Simulation summary

rev-vdW-DF2 gives SiCl4 adsorbed on Si-terminated PtSi(011) (axes b < a < c) precovered with 5.7 Cl per nm² (1.58 nm² cell) (remark: the surface itself rearranges) an intramolecular Cl–Si bond length of the adsorbed species of 2.04 Å.